Computed values

DD-PBE0 on HSE06 geometries predicts that the (Si_i + Ge_Si) complex in Si (charge +1, spin 1/2, about Cs symmetry, nucleus: Si with 4 Si at 2.35 to 2.38 Å, 3.06 Å from the atom with the most spin, mean of 2 alike) (remark: this charge is never the stable one; the isotropic part lacks core polarization) has an isotropic ²⁹Si hyperfine coupling a of -16.9 MHz and an axial ²⁹Si hyperfine coupling b (A∥ = a + 2b) of -1.61 MHz.